SiF2CH3* dissociation into CH3* and SiF2* on the Ni/Si-terminated NiSi(111) surface; harmonic transition-state theory on RPBE//rev-vdW-DF2 (remark: a stray imaginary mode, so a lower structure may lie near); base-10 logarithm of the forward reaction rate constant in s⁻¹ at 200 °C 1.6; base-10 logarithm of the forward reaction rate constant in s⁻¹ at 300 °C 3.5; base-10 logarithm of the forward reaction rate constant in s⁻¹ at 400 °C 4.9; log10(k_rev/s⁻¹) at 300 °C, per site at unit coverages 0.7
Al(CH3)3Cl_ads + WCl4_ads → Al(CH3)2Cl_ads + W(CH3)Cl4_ads over W(110); harmonic transition-state theory on r2SCAN+rVV10//rev-vdW-DF2 (remark: the same calculation in rev-vdW-DF2 missed its lab check on barriers; a bond is so stretched that an adsorbate may be little more than its pieces; the barrier may be far too high, as the path may not begin at the reactant's lowest pose; the path may not begin at the reactant's pose; only an estimate, as no saddle converged); common logarithm of the rate constant of the forward reaction in s⁻¹ per site, at 200 °C and unit coverages -7.1; common logarithm of the rate constant of the forward reaction in s⁻¹ per site, at 300 °C and unit coverages -3.4; common logarithm of the rate constant of the forward reaction in s⁻¹ per site, at 400 °C and unit coverages -0.8
reaction Ru(cymene)* + O* → Ru* + cyclo[C(CH(CH3)2)CHCHC(CH3)(O)CHCH]* on Ru(10-11), cymene: p-cymene; harmonic transition-state theory on rev-vdW-DF2 (remark: this method missed its lab check on barriers; the saddle is only one stage's, and another may be higher; DFT didn't follow the whole path); common logarithm of the rate constant of the forward reaction in s⁻¹ per site, at 200 °C and unit coverages -13.3; common logarithm of the rate constant of the forward reaction in s⁻¹ per site, at 300 °C and unit coverages -9.0; common logarithm of the rate constant of the forward reaction in s⁻¹ per site, at 400 °C and unit coverages -5.9; log10(k_rev/s⁻¹) at 300 °C, per site at unit coverages -0.9
surface reaction SiHOCH(CH2N(CH3)2)(CH3)(ads) → dmap(ads) + SiH(ads) on Ni(111), dmap: 1-dimethylamino-2-propoxide; harmonic transition-state theory on r2SCAN+rVV10//rev-vdW-DF2 (remark: the same calculation in rev-vdW-DF2 missed its lab check on barriers); base-10 logarithm of the forward reaction rate constant in s⁻¹ at 200 °C 3.8; base-10 logarithm of the forward reaction rate constant in s⁻¹ at 300 °C 5.4; base-10 logarithm of the forward reaction rate constant in s⁻¹ at 400 °C 6.6; log10(k_rev/s⁻¹) at 300 °C, per site at unit coverages 5.5
the reaction SiClN(C(CH3)(NCH3))(CH3)* → Me-amd* + SiCl* on Si-terminated MnP-type RhSi(011) (axes b < a < c), Me-amd: N,N'-dimethylacetamidinate; harmonic transition-state theory on rev-vdW-DF2 (remark: this method missed its lab check on barriers); base-10 logarithm of the forward reaction rate constant in s⁻¹ at 200 °C 6.3; base-10 logarithm of the forward reaction rate constant in s⁻¹ at 300 °C 7.5; base-10 logarithm of the forward reaction rate constant in s⁻¹ at 400 °C 8.3
dissociation of adsorbed RhCl(CO) into adsorbed Rh(CO) and Cl on the Al/Rh-terminated RhAl(110) surface; harmonic transition-state theory on r2SCAN+rVV10//rev-vdW-DF2 (remark: the same calculation in rev-vdW-DF2 missed its lab check on barriers); base-10 logarithm of the forward reaction rate constant in s⁻¹ at 200 °C 6.1; base-10 logarithm of the forward reaction rate constant in s⁻¹ at 300 °C 7.2; base-10 logarithm of the forward reaction rate constant in s⁻¹ at 400 °C 8.1; log10(k_rev/s⁻¹) at 300 °C, per site at unit coverages 9.2
conversion of cyclo[CCH2CHCHCHCHCHCH]* to cyclo[CCH2CCHCHCHCHCH]* + H* over PtSi(011) (Si-terminated, axes chosen so that b < a < c); harmonic transition-state theory on r2SCAN+rVV10//rev-vdW-DF2 (remark: the same calculation in rev-vdW-DF2 missed its lab check on barriers); base-10 logarithm of the forward reaction rate constant in s⁻¹ at 200 °C -3.1; base-10 logarithm of the forward reaction rate constant in s⁻¹ at 300 °C -0.3; base-10 logarithm of the forward reaction rate constant in s⁻¹ at 400 °C 1.7; log10(k_rev/s⁻¹) at 300 °C, per site at unit coverages 1.1
conversion of adsorbed CH3C(CH2)N and adsorbed oxygen into adsorbed CH3C(CH)N and adsorbed OH on Co(0001); harmonic transition-state theory on r2SCAN+rVV10//rev-vdW-DF2 (remark: the same calculation in rev-vdW-DF2 missed its lab check on barriers); common logarithm of the rate constant of the forward reaction in s⁻¹ per site, at 200 °C and unit coverages 3.0; common logarithm of the rate constant of the forward reaction in s⁻¹ per site, at 300 °C and unit coverages 4.8; common logarithm of the rate constant of the forward reaction in s⁻¹ per site, at 400 °C and unit coverages 6.1; log10(k_rev/s⁻¹) at 300 °C, per site at unit coverages 6.6
the reaction CHC* → C2* + H* on Si-terminated HfSi(210) (axes b < c < a); harmonic transition-state theory on rev-vdW-DF2 (remark: this method missed its lab check on barriers); base-10 logarithm of the forward reaction rate constant in s⁻¹ at 200 °C 3.7; base-10 logarithm of the forward reaction rate constant in s⁻¹ at 300 °C 5.4; base-10 logarithm of the forward reaction rate constant in s⁻¹ at 400 °C 6.6; log10(k_rev/s⁻¹) at 300 °C, per site at unit coverages 6.3
reaction Mo((CH3)3CN)2(N(CH3)2)2* → Mo((CH3)3CN)2(N(CH3)2)* + N(CH3)2* on Mo(110) precovered with 9.1 H per nm², 1.75 nm² cell; harmonic transition-state theory on optB88-vdW//rev-vdW-DF2 (remark: the same calculation in rev-vdW-DF2 missed its lab check on clean surfaces' barriers; may be too fast, as any rise to the separated fragments isn't counted); base-10 logarithm of the forward reaction rate constant in s⁻¹ at 200 °C 6.3; base-10 logarithm of the forward reaction rate constant in s⁻¹ at 300 °C 7.5; base-10 logarithm of the forward reaction rate constant in s⁻¹ at 400 °C 8.3; log10 of the reactive uptake coefficient at 300 °C, excluding site blocking by the layer 0.0
dissociation of adsorbed CH3N into adsorbed CH2N and H on the N/Ti-terminated TiN(100) surface; harmonic transition-state theory on optB88-vdW//rev-vdW-DF2 (remark: the same calculation in rev-vdW-DF2 missed its lab check on barriers); base-10 logarithm of the forward reaction rate constant in s⁻¹ at 200 °C 3.2; base-10 logarithm of the forward reaction rate constant in s⁻¹ at 300 °C 4.8; base-10 logarithm of the forward reaction rate constant in s⁻¹ at 400 °C 5.9; log10(k_rev/s⁻¹) at 300 °C, per site at unit coverages 9.7
reaction Si2H6* + Cl* → SiH3SiH2* + HCl* on the Co/Si-terminated CoSi(100) surface; harmonic transition-state theory on RPBE//rev-vdW-DF2; common logarithm of the rate constant of the forward reaction in s⁻¹ per site, at 200 °C and unit coverages 4.5; common logarithm of the rate constant of the forward reaction in s⁻¹ per site, at 300 °C and unit coverages 5.9; common logarithm of the rate constant of the forward reaction in s⁻¹ per site, at 400 °C and unit coverages 6.9; log10(k_rev/s⁻¹) at 300 °C, per site at unit coverages 9.8
SiH3SiH2SiH2* → SiH3SiH2* + SiH2* over Ni-terminated δ-Ni2Si (100) (b < a < c); harmonic transition-state theory on r2SCAN+rVV10//rev-vdW-DF2 (remark: the same calculation in rev-vdW-DF2 missed its lab check on barriers; an adsorbate has partly split; only an estimate, as no saddle converged); base-10 logarithm of the forward reaction rate constant in s⁻¹ at 200 °C 7.3; base-10 logarithm of the forward reaction rate constant in s⁻¹ at 300 °C 8.4; base-10 logarithm of the forward reaction rate constant in s⁻¹ at 400 °C 9.1
dissociation of adsorbed AlClI3 into adsorbed AlI3 and Cl on the Al/Co-terminated CoAl(110) surface; harmonic transition-state theory on rev-vdW-DF2 (remark: this method missed its lab check on barriers; a lower path, on which other bonds change too, may exist; the saddle is mainly another motion than the bond's breaking); base-10 logarithm of the forward reaction rate constant in s⁻¹ at 200 °C 5.8; base-10 logarithm of the forward reaction rate constant in s⁻¹ at 300 °C 6.9; base-10 logarithm of the forward reaction rate constant in s⁻¹ at 400 °C 7.7
reaction CCCC* → 2 C2* on Si-terminated tetragonal WSi2(112); harmonic transition-state theory on r2SCAN+rVV10//rev-vdW-DF2 (remark: the same calculation in rev-vdW-DF2 missed its lab check on barriers; the saddle has no imaginary mode on a rigid slab; the surface itself rearranges); base-10 logarithm of the forward reaction rate constant in s⁻¹ at 200 °C -6.1; base-10 logarithm of the forward reaction rate constant in s⁻¹ at 300 °C -2.6; base-10 logarithm of the forward reaction rate constant in s⁻¹ at 400 °C -0.1; log10(k_rev/s⁻¹) at 300 °C, per site at unit coverages 4.0
CH2CHCH* dissociation to CHCHCH* + H* on Si-terminated IrSi(011) (cell axes ordered b < a < c); harmonic transition-state theory on RPBE//rev-vdW-DF2; base-10 logarithm of the forward reaction rate constant in s⁻¹ at 200 °C 7.0; base-10 logarithm of the forward reaction rate constant in s⁻¹ at 300 °C 8.1; base-10 logarithm of the forward reaction rate constant in s⁻¹ at 400 °C 8.9; log10(k_rev/s⁻¹) at 300 °C, per site at unit coverages 8.6
reaction Al(acac)(CH3)2* → Al(acac)(CH3)* + CH3* on Rh(111), acac: acetylacetonate; harmonic transition-state theory on RPBE//rev-vdW-DF2 (remark: a bond is so stretched that an adsorbate may be little more than its pieces; the reactant is unbound in this method, so this means little); base-10 logarithm of the forward reaction rate constant in s⁻¹ at 200 °C 12.6; base-10 logarithm of the forward reaction rate constant in s⁻¹ at 300 °C 12.6; base-10 logarithm of the forward reaction rate constant in s⁻¹ at 400 °C 12.7
dissociation of adsorbed CHCHCHCHC(C)O into adsorbed CCHCHCHC(C)O and H on Ir(211); harmonic transition-state theory on RPBE//rev-vdW-DF2; base-10 logarithm of the forward reaction rate constant in s⁻¹ at 200 °C 3.7; base-10 logarithm of the forward reaction rate constant in s⁻¹ at 300 °C 5.3; base-10 logarithm of the forward reaction rate constant in s⁻¹ at 400 °C 6.4; log10(k_rev/s⁻¹) at 300 °C, per site at unit coverages 4.4
reaction Ni(CH3C(CH2)CH3)(tmeda)Cl* → Ni(tmeda)Cl* + CH3C(CH2)CH3* on Al/Ni-terminated NiAl(110), tmeda: tetramethylethylenediamine; harmonic transition-state theory on optB88-vdW//rev-vdW-DF2 (remark: the same calculation in rev-vdW-DF2 missed its lab check on barriers; further bonds break past the saddle); base-10 logarithm of the forward reaction rate constant in s⁻¹ at 200 °C 7.1; base-10 logarithm of the forward reaction rate constant in s⁻¹ at 300 °C 8.3; base-10 logarithm of the forward reaction rate constant in s⁻¹ at 400 °C 9.2; log10(k_rev/s⁻¹) at 300 °C, per site at unit coverages -1.8
the reaction Ta(NH2)(HF)F* → Ta(NH2)F* + HF* on N-terminated ε-TaN(10-11); harmonic transition-state theory on r2SCAN+rVV10//rev-vdW-DF2 (remark: the same calculation in rev-vdW-DF2 missed its lab check on barriers; freeing the products takes more than this barrier; a reactant or product has no intact minimum); base-10 logarithm of the forward reaction rate constant in s⁻¹ at 200 °C 11.4; base-10 logarithm of the forward reaction rate constant in s⁻¹ at 300 °C 11.7; base-10 logarithm of the forward reaction rate constant in s⁻¹ at 400 °C 11.9
*CH3CCH3 → *CH3CCH2 + *H on Al3Ti(110) (Al-terminated); harmonic transition-state theory on r2SCAN+rVV10//rev-vdW-DF2 (remark: the same calculation in rev-vdW-DF2 missed its lab check on barriers); base-10 logarithm of the forward reaction rate constant in s⁻¹ at 200 °C 1.4; base-10 logarithm of the forward reaction rate constant in s⁻¹ at 300 °C 3.4; base-10 logarithm of the forward reaction rate constant in s⁻¹ at 400 °C 4.8; log10(k_rev/s⁻¹) at 300 °C, per site at unit coverages 4.7
the reaction Co(PF3)4* → Co(PF3)3* + PF3* on Si-terminated CoSi2(111); harmonic transition-state theory on optB88-vdW//rev-vdW-DF2 (remark: the same calculation in rev-vdW-DF2 missed its lab check on barriers; the surface itself rearranges; the saddle is mainly another motion than the bond's breaking); base-10 logarithm of the forward reaction rate constant in s⁻¹ at 200 °C 6.0; base-10 logarithm of the forward reaction rate constant in s⁻¹ at 300 °C 7.1; base-10 logarithm of the forward reaction rate constant in s⁻¹ at 400 °C 7.9
CHOH(ads) → COH(ads) + H(ads) on Si-terminated tetragonal MoSi2(112); harmonic transition-state theory on rev-vdW-DF2 (remark: this method missed its lab check on barriers; the surface itself rearranges); base-10 logarithm of the forward reaction rate constant in s⁻¹ at 200 °C 2.8; base-10 logarithm of the forward reaction rate constant in s⁻¹ at 300 °C 4.7; base-10 logarithm of the forward reaction rate constant in s⁻¹ at 400 °C 6.0
reaction Ti(N(CH3)2)2Cl2* + SiH3* → Ti(N(CH3)2)2Cl* + SiH3Cl* on Si-terminated C54-TiSi2(111); harmonic transition-state theory on r2SCAN+rVV10//rev-vdW-DF2 (remark: the same calculation in rev-vdW-DF2 missed its lab check on barriers); common logarithm of the rate constant of the forward reaction in s⁻¹ per site, at 200 °C and unit coverages -0.5; common logarithm of the rate constant of the forward reaction in s⁻¹ per site, at 300 °C and unit coverages 1.8; common logarithm of the rate constant of the forward reaction in s⁻¹ per site, at 400 °C and unit coverages 3.4
surface reaction SiI2N(C(CH3)(NCH3))(CH3)(ads) → SiIN(C(CH3)(NCH3))(CH3)(ads) + I(ads) on NiSi2(111) with Si termination; harmonic transition-state theory on RPBE//rev-vdW-DF2 (remark: no saddle was found on the path); base-10 logarithm of the forward reaction rate constant in s⁻¹ at 200 °C 13.0; base-10 logarithm of the forward reaction rate constant in s⁻¹ at 300 °C 13.1; base-10 logarithm of the forward reaction rate constant in s⁻¹ at 400 °C 13.1; log10(k_rev/s⁻¹) at 300 °C, per site at unit coverages 6.9
decomposition of adsorbed SiH2Br to adsorbed SiHBr and adsorbed H on silicon-terminated TiSi(210) (indexed with b < c < a); harmonic transition-state theory on r2SCAN+rVV10//rev-vdW-DF2 (remark: the same calculation in rev-vdW-DF2 missed its lab check on barriers); base-10 logarithm of the forward reaction rate constant in s⁻¹ at 200 °C 9.9; base-10 logarithm of the forward reaction rate constant in s⁻¹ at 300 °C 10.5; base-10 logarithm of the forward reaction rate constant in s⁻¹ at 400 °C 10.9; log10(k_rev/s⁻¹) at 300 °C, per site at unit coverages 11.6
*MoO(OH) → *MoO2 + *H on Mo5Si3(110) (Si-terminated); harmonic transition-state theory on r2SCAN+rVV10//rev-vdW-DF2 (remark: the same calculation in rev-vdW-DF2 missed its lab check on barriers); base-10 logarithm of the forward reaction rate constant in s⁻¹ at 200 °C 2.1; base-10 logarithm of the forward reaction rate constant in s⁻¹ at 300 °C 3.9; base-10 logarithm of the forward reaction rate constant in s⁻¹ at 400 °C 5.2; log10(k_rev/s⁻¹) at 300 °C, per site at unit coverages 1.4
surface reaction Mo(cyclo[CCHCHCHCHCH])(C6H6)(ads) → Mo(C6H6)(ads) + cyclo[CCHCHCHCHCH](ads) on Mo3Si(110) (Si termination); harmonic transition-state theory on rev-vdW-DF2 (remark: this method missed its lab check on barriers); base-10 logarithm of the forward reaction rate constant in s⁻¹ at 200 °C 8.1; base-10 logarithm of the forward reaction rate constant in s⁻¹ at 300 °C 8.9; base-10 logarithm of the forward reaction rate constant in s⁻¹ at 400 °C 9.5; log10(k_rev/s⁻¹) at 300 °C, per site at unit coverages 3.4
the reaction CH3CH2CH2* → CH3CHCH2* + H* on Al/Ir-terminated IrAl(110); harmonic transition-state theory on optB88-vdW//rev-vdW-DF2 (remark: the same calculation in rev-vdW-DF2 missed its lab check on barriers); base-10 logarithm of the forward reaction rate constant in s⁻¹ at 200 °C 6.5; base-10 logarithm of the forward reaction rate constant in s⁻¹ at 300 °C 7.6; base-10 logarithm of the forward reaction rate constant in s⁻¹ at 400 °C 8.4; log10(k_rev/s⁻¹) at 300 °C, per site at unit coverages 2.1
the reaction SiCl* → Cl* + Si* on Si-terminated TaSi2(10-12); harmonic transition-state theory on rev-vdW-DF2 (remark: this method missed its lab check on barriers; DFT didn't follow the whole path); base-10 logarithm of the forward reaction rate constant in s⁻¹ at 200 °C 5.1; base-10 logarithm of the forward reaction rate constant in s⁻¹ at 300 °C 6.3; base-10 logarithm of the forward reaction rate constant in s⁻¹ at 400 °C 7.2; log10(k_rev/s⁻¹) at 300 °C, per site at unit coverages 5.9
dissociation of adsorbed C2H5 into adsorbed CH3CH and an adsorbed H atom on Al-terminated γ-TiAl(110); harmonic transition-state theory on r2SCAN+rVV10//rev-vdW-DF2 (remark: the same calculation in rev-vdW-DF2 missed its lab check on barriers; the slab's lower magnetic state isn't used); base-10 logarithm of the forward reaction rate constant in s⁻¹ at 200 °C 6.7; base-10 logarithm of the forward reaction rate constant in s⁻¹ at 300 °C 7.7; base-10 logarithm of the forward reaction rate constant in s⁻¹ at 400 °C 8.4; log10(k_rev/s⁻¹) at 300 °C, per site at unit coverages 1.9
the reaction Mo(OH)Cl4* → MoCl4* + OH* on Mo/N-terminated β-Mo2N(001); harmonic transition-state theory on r2SCAN+rVV10//rev-vdW-DF2 (remark: the same calculation in rev-vdW-DF2 missed its lab check on barriers; may include the slab's own magnetism); base-10 logarithm of the forward reaction rate constant in s⁻¹ at 200 °C 2.8; base-10 logarithm of the forward reaction rate constant in s⁻¹ at 300 °C 4.6; base-10 logarithm of the forward reaction rate constant in s⁻¹ at 400 °C 5.9; log10(k_rev/s⁻¹) at 300 °C, per site at unit coverages 0.8